CuS$_2$ (space group No. 166), V$_{\mathrm{Cu}}^{×}$ defect, 24-atom host supercell by r2SCAN+D3(BJ) → D(E) averaged from about 0.4 eV below to about 0.4 eV above E$_F$ 0.400 states/eV per atom
Al$_8$NbTi$_3$ (space group No. 8) by MS-PBEl → D(E) averaged from about 0.4 eV below to about 0.4 eV above E$_F$ 0.419 states/eV per atom